DFT results

r2SCAN molecular dynamics run on amorphous HfO2 with 6.7 OH per nm², then modified (added HCl: 0.8 per nm²), recoil ejection of HfCl from the surface, kick along the outward normal to the group HfCl as a whole, which has 6 Hf-O bonds to the surface and whose Hf lies 3.26 Å below the highest atom, 1.19 nm² cell at 0 K, one trajectory after a recoil of 20.41 eV, the departing fragment being the kicked atoms with any ligands that hung on them, less any that have broken away (remark: may be off, as the trajectory didn't conserve energy well; a learned potential made the glass) finished: elevation gain of the departing fragment at 125.8 fs = 3.50 Å, elevation gain of the departing fragment at 154.3 fs = 4.02 Å, elevation gain of the departing fragment at 182.8 fs = 4.52 Å, elevation gain of the departing fragment at 212.8 fs = 5.00 Å, elevation gain of the departing fragment at 245.8 fs = 5.51 Å, elevation gain of the departing fragment at 283.3 fs = 6.01 Å
r2SCAN+rVV10 run on hydroxylated α-cristobalite SiO2(101) (4.9 OH/nm², single silanols), etch step (*O)SiF(CH3)2 + HF(g) + NH3(g) → *OH + NH3(g) + SiF2(CH3)2(g) (HF breaking the last Si-O back bond, with NH3 as the proton's relay), periodic slab with a lateral area of 1.63 nm² (remark: not checked against measurements; a proton is already shared or passed in the adsorbed state) finished: total binding energy of the two coadsorbed reactants relative to the free molecules and surface (negative if bound) = -1.86 eV